DFT results

We ran PBE-D4 on SiO2 in the Theta-1 (TON) structure with 1 CF2 groups at bridging sites and found that its DC dielectric constant is 3.66, its magnitude of the H2O adsorption energy is 37.7 kJ/mol and its density is 2.02 g/cm^3.
We ran PBE-D4 on CHA-type SiGeO4 with 0 CH2 bridges and found that its DC dielectric constant is 3.61, its magnitude of the H2O adsorption energy is 39.7 kJ/mol and its density is 2.13 g/cm^3.
When magnesium zeolitic imidazolate framework with fluorine in the 2,4,5-positions is calculated with PBE perturbation theory with r2SCAN-D4 force constants, the DC dielectric constant is 1.86.
When Zn ZIF with Br at position 2 and N at 4 and 5 is calculated with PBE perturbation theory with r2SCAN-D4 force constants, the DC dielectric constant is 2.14.
We ran PBE-D3 on the beryllium ZIF whose ligands have F, N and N at positions 2, 4 and 5, respectively and found that its DC dielectric constant is 1.92, its density is 0.959 g/cm^3 and its largest cavity diameter (LCD) is 10.5 Å.
We ran PBE perturbation theory for the electronic part and Born charges, with r2SCAN-D4 force constants on zeolitic SiO2 (IZA code LAU) with CH2 at 0 bridging sites and found that its DC dielectric constant is 3.22.